uncovered Rh(111) surface, reaction CoCp(CO)2 → Co(C5H5)(CO)* + CO* (dissociative adsorption), 0.99 nm² cell by RPBE//r2SCAN+rVV10 (remark: r2SCAN+rVV10 missed its lab check on barriers; its electronic state is in doubt; r2SCAN+rVV10's magnetism here may be an artefact) => activation energy from the adsorbed state 0.05 eV, energy of the transition state above the separated reactants -0.99 eV, reverse barrier 0.52 eV